alpha-quartz silicon dioxide in P3_221, no. 154, vacancy-P pair (V_O–P_Si), charge +1, atom: O with 1 P at 1.56 Å and 1 Si at 1.69 Å, 1.6 Å from the defect
functional: r²SCAN ΔSCF
remark: such values missed their lab check
O 1s core-electron binding energy shift (ΔCEBE) relative to the pristine lattice: 1.96 eV
initial-state O 1s binding-energy shift with respect to the pristine crystal: 2.27 eV
core-hole screening component of the oxygen 1s XPS chemical shift vs. the defect-free crystal: -0.31 eV

gaseous NI2⁻, triplet, in loosely held pieces, anion of: nitrogen diiodide
functional: ωB97X-D3(BJ)
Hirshfeld partial charge on nitrogen: -0.29 e
Hirshfeld q_min(I): -0.76 e
Hirshfeld charge of the most positive iodine atom: 0.05 e
Hirshfeld spin on N: 1.64
minimum I atomic spin population (Hirshfeld): 0.00
max. Hirshfeld spin on any one I atom: 0.36